Computed values

compound & symmetry & system & theory & result \\
\hline
HfWN (hafnium tungsten nitride) & P3m1 & - & DFT-PBEsol & θ$_{D}$ from elastic constants 416.0 K \\
Pt2Al3 & P-3m1 & -3% biaxial strain in the (0001) plane & vdW-DF-C09 & volume per atom 15.7 Å³/atom \\